{"compound": "reaction Rh(Me-amd)(CO)2* → Rh(CO)2* + Me-amd* on Rh(111) precovered with 10.2 Si per nm²", "system": "1.57 nm² cell, Me-amd: N,N'-dimethylacetamidinate", "method": "rev-vdW-DF2", "remark": "this method missed its lab check on clean surfaces' barriers; the surface itself rearranges", "barrier height from the adsorbed reactant to the transition state [eV]": 0.09, "saddle-point energy with respect to the gaseous reactant [eV]": -3.37}
{"compound": "detachment of acac from SiH2 in SiH2OC(CH3)(CHC(CH3)(O))* on Ru(10-11), with both fragments remaining adsorbed", "system": "acac: acetylacetonate", "method": "r2SCAN+rVV10//rev-vdW-DF2", "remark": "the same calculation in rev-vdW-DF2 missed its lab check; the barrier may be too low, as DFT didn't follow the whole path", "barrier height from the adsorbed reactant to the transition state [eV]": 0.09}